{"formula": "(0001)-oriented WCa3N3 surface", "sg": "P63/m", "case": "7.5 Å thick film", "xc": "HSE06 hybrid DFT", "calculated band gap [eV]": 0.00}
{"formula": "Zr3Hf2BN4", "sg": "C2/m", "xc": "AM05", "calculated band gap [eV]": 0.00}